With r2SCAN on HSE06 geometries, we obtain for the C_Si–K_i complex in α-quartz silicon dioxide [No. 154] (charge 0, spin 1/2, about C1 symmetry, nucleus: K with 7 O at 2.35 to 2.80 Å and 1 C at 3.04 Å, part of the defect, 3.04 Å from the atom with the most spin) (remark: the isotropic part lacks core polarization) an isotropic ³⁹K hyperfine coupling a of 3.96 MHz and an anisotropic ³⁹K hyperfine constant b (A∥ = a + 2b) of 0.23 MHz.
With r2SCAN+rVV10, we obtain for the band of the torsion of CH3 bonded to three Ru (one mode per cell) at the reacting site after the step AlMe2(OiPr) → AlMe(OiPr)* + Me* on adsorbate-free Ru(0001) (1.0 nm² cell) (remark: not checked against measurements; the product may have lower forms) an IIR per cell (E ⊥ surface) of 0.0 km/mol.
Calculations on Pt_Al in aluminium antimonide with r2SCAN+rVV10 with HSE06 band edges (remark: such peaks were too low in GaN) yield an emission peak energy for radiative electron capture in charge state 0 of 0.77 eV.
Calculations on the Y_Hf–H_i complex in zircon-type hafnium orthosilicate (in its lowest form at each charge) with HSE06 (remark: the pair may not be bound; not checked against measurements) yield a trace of the relaxation volume tensor for q = -2, EF at the VBM of 12.2 Å³, a relaxation volume (charge state -2, electron reservoir at the CBM) of 4.3 Å³, a dE_f/dε_∥ ((001) biaxial strain, tension positive, charge state -2, EF = E_VBM) of -162 meV/%, a strain sensitivity of the defect formation energy under [100] uniaxial tensile stress, signed minimum over orientations (q = -2, Fermi level at VBM) of -105 meV/% and a maximum strain derivative of the defect formation energy over orientations, uniaxial tension along [100], charge state -2, Fermi level at the VBM of -49 meV/%.
With r²SCAN, we obtain for polar orthorhombic (Pca21) Hf0.25Zr0.75O2 with Sc on 6.25% of the cation sites and compensating vacancies on 1.56% of the O sites (stress-free, one quasi-random Zr23Hf7Sc2O63 cell, uniform polarization reversal with the polar and spacer layers swapping roles) (remark: not checked against measurements) a polarization switching barrier of 41.1 meV per formula unit, a relative energy of the reversed state (initial state = 0, dopants not redistributed) of 12.2 meV per formula unit and a half of the polarisation reversal 2P_s along the c-axis of 47.7 μC/cm².
Calculations on CCH2CHCC* + O* → CCHCHCC* + OH* on Ir(100) with r2SCAN+rVV10//rev-vdW-DF2 (remark: the same calculation in rev-vdW-DF2 missed its lab check) yield a transition-state energy relative to the separately adsorbed reactants of 1.38 eV.
Calculations on a 4-atom Nb cluster on bare TaC(100) (lowest form found, unreacted with the surface) with PBEsol (remark: the same calculation in r2SCAN+rVV10 missed its lab check) yield an Eb/n relative to isolated adatoms (positive = attractive) of 1.69 eV, an energy to remove one atom from the cluster as an isolated adatom of 3.13 eV, an energy per metal atom referenced to the bulk phase of the metal of 0.93 eV and a fragmentation energy into adsorbed clusters of 2 and 2 atoms of 2.26 eV.
With rev-vdW-DF2, we obtain for the reaction Ni(CH2CHCH2)(Cp)* → Ni(CH2CHCH2)* + (Cp)* on Si-terminated NiSi2(111) precovered with 5.2 I per nm² (1.15 nm² cell) (remark: DFT didn't follow the whole path) a length of the breaking Ni-C bond in the transition state of 2.00 Å, a magnitude of the TS imaginary frequency with the slab atoms held fixed of 67 cm⁻¹, a net atomic Bader charges summed over the adsorbate in the transition state of -0.41 e and a ZPE(TS) − ZPE(reactant state) of -0.05 eV.
With CCSD(T) with measured sublimation enthalpies, we obtain for the reaction Rh(acac)(cod)(g) + 22 HCOOH(g) → Rh(s) + 35 CO(g) + 41/2 H2(g) + 11 H2O(g) (acac: acetylacetonate, cod: 1,5-cyclooctadiene) a reaction enthalpy ΔH at T = 298 K of 20.43 eV.
With HSE06 on r2SCAN geometries, we obtain for an H atom (neighbours In at 1.75 Å (which has 5 O); nearest O at 2.57 and 2.79 Å) at an O vacancy holding two H (charge +2; as one H on metal and a hydroxyl; the missing O was bonded to 2 In and 1 Zn; nearest metals In at 1.8 Å, Zn at 2.5 Å, Zn at 2.7 Å, In at 2.8 Å and Zn at 3.2 Å) in amorphous indium gallium zinc oxide with an atomic ratio of In:Ga:Zn = 2:1:2 (remark: such values missed their lab check, which had only other elements; a learned potential made the glass; the structure isn't a minimum in HSE06; includes a lasting rearrangement of the glass) a ²H C_Q of 0.055 MHz and an asymmetry parameter of the nuclear quadrupole interaction of 0.15.
Calculations on a surface O atom (bonded to 4 Hf; 2.8 Å below the adsorbate-free surface's top heavy atom) beside intact adsorbed CHF3 on bare monoclinic HfO2(001) (coverage 0.95 per nm²) with r2SCAN on r2SCAN+rVV10 geometries (remark: the surface is metastable, as it has a lower form; a bond of the surface opens) yield a ground-state partial charge on O from Bader analysis of -1.35 e and a Q_Bader of O (final state, incl. core-hole charge) of -0.82 e.
Calculations on substitutional gallium on an tantalum site in a-Ta75Si25 (mean over sites) with r²SCAN (remark: not checked against measurements; a learned potential made the glass; only 2 sites gave a value; sites were chosen for an easy hop of the host's atom) yield a defect-pair binding energy with a neighbouring V_Ta (positive: attractive, negative: repulsive) of -0.12 eV.
With HISS, we obtain for vanadium replacing La in hexagonal lanthanum(III) oxide [No. 164] (net spin 1 μB at charge +3 and 0 μB at charge +2) (remark: the host itself traps this carrier about as well; this method missed its lab check) a (+3/+2) level relative to the valence band maximum of 1.05 eV and a (+3/+2) level's depth below the conduction band minimum of 4.84 eV.
With RPBE on r2SCAN+rVV10 geometries, we obtain for single Y adatom on suspended monolayer 1H (trigonal prismatic) MoS2 with one Mo site occupied by Nb (remark: not checked against measurements; assumes that the spin changes freely) a permeation barrier across the sheet, referenced to the landing site of 6.03 eV.
Calculations on CH2C(CH2)NH2* → CH2C(CH2)NH* + H* on the Ni/Si-terminated NiSi(010) surface (lattice parameters b < a < c) with r2SCAN+rVV10//rev-vdW-DF2 (remark: not checked against measurements) yield a ΔEr (each adsorbed species calculated separately) of -0.46 eV.
With transition-state theory on PBEsol, we obtain for a single Os adatom on Pd(100) (remark: the same calculation in r2SCAN+rVV10 missed its lab check on barriers; the adatom is metastable, as it's lower once it enters or rearranges the surface) a per-path rate constant for hopping in the lowest-barrier direction at 25 °C of 3.2e-14 s⁻¹, a per-path rate constant for hopping in the lowest-barrier direction at 100 °C of 5.3e-09 s⁻¹, a per-path rate constant for hopping in the lowest-barrier direction at 250 °C of 0.0046 s⁻¹ and a per-path rate constant for hopping in the lowest-barrier direction at 400 °C of 9.1 s⁻¹.
With r2SCAN+rVV10, we obtain for the band of the C-H stretch of CH2 bonded to three Mo (the lower in wavenumber of 2 such; one mode per cell) at the reacting site after the step Me* → CH2* + H* (earlier: Me is adsorbed alone) on adsorbate-free Mo(110) (1.1 nm² cell) (remark: such values missed their lab check in r2SCAN+rVV10; the product may have lower forms) a harm. freq. of 2462 cm⁻¹, an anharmonic frequency (Morse estimate) of 2328 cm⁻¹ and a harmonic wavenumber ν̃ of the deuterated analogue (D instead of H) of 1799 cm⁻¹.
Calculations on the Si_Al–V_O complex in θ-aluminium oxide (charge 0, spin 1/2, on the Al site with 4 O at a mean 1.77 Å and the O site with 3 Al at a mean 1.79 Å, about C1 symmetry, nucleus: Al with 5 O at 1.87 to 2.04 Å, with the most spin) with r2SCAN on HSE06 geometries yield a ²⁷Al nuclear quadrupole coupling constant (NQCC) of 3.52 MHz and an atomic spin population (Voronoi partitioning) of 0.292 electrons.
With r2SCAN with semicore states, we obtain for an O atom (bonded to 4 In at 2.16 to 2.30 Å) in non-crystalline In-Ga oxide of metal composition In:Ga = 2:1 (defect-free, quenched sample 6) (remark: such values missed their lab check; a learned potential made the glass) a ¹⁷O quadrupole coupling C_Q (eQV_zz/h) of 4.33 MHz.
Calculations on the aqueous cleavage of the Zr-O bond of Zr(OH)3-OSi(OH)3 (a cluster model of a silicate of Zr) by HCl (3 further explicit waters, etchant at 1 mol/L, its parts already together, a path on which the metal first binds the new group) with ωB97M-V/C-PCM//B3LYP-D4 (remark: this method missed its lab check; includes the metal's uptake of water; the metal may hold too few waters; forms with a further bridge, which can be much lower, were left out) yield a free energy of the second transition state (2 hydrogen transfers) with respect to the isolated reactants at 25 °C of -66.5 kJ mol⁻¹.
With r²SCAN, we obtain for an In atom (bonded to 6 O; 3.65 Å from the defect) (the higher in coupling of 2 such) at interstitial H (charge -1; as H on metal; nearest metals Ga at 1.6 Å, Ga at 2.9 Å, In at 3.0 Å, Zn at 3.5 Å and Ga at 3.5 Å) in amorphous In-Ga-Zn oxide (In:Ga:Zn = 3:2:1) (remark: such values missed their lab check, which had only other elements; a learned potential made the glass; usually not the lowest form at this charge) a ¹¹⁵In nuclear quadrupole coupling constant (C_Q) of 209 MHz and an asymmetry parameter of the nuclear quadrupole interaction of 0.62.
With RPBE on r2SCAN geometries, we obtain for Cr migration by the vacancy mechanism in NbSi2 [P6222] (on Nb's site, paired with a vacancy of Nb) (remark: not checked against measurements) an Eb(solute–vacancy), with Eb > 0 for attraction of 0.25 eV.
With r2SCAN with semicore states, we obtain for an O atom (bonded to 1 Ga and 3 Zn at 1.84 to 2.04 Å) in non-crystalline Ga-Zn oxide of metal composition Ga:Zn = 1:5 (defect-free, quenched sample 5) (remark: such values missed their lab check; a learned potential made the glass) a ¹⁷O quadrupole coupling C_Q (eQV_zz/h) of 3.07 MHz.
Calculations on Mn_Si in sinoite (disilicon dinitride oxide) (charge -1, spin 2, about C1 symmetry, nucleus: Si with 1 O at 1.62 Å and 3 N at 1.68 to 1.74 Å, 3.01 Å from the atom with the most spin) with DD-PBE0 on HSE06 geometries yield an atomic spin population (Voronoi partitioning) of 0.011 electrons.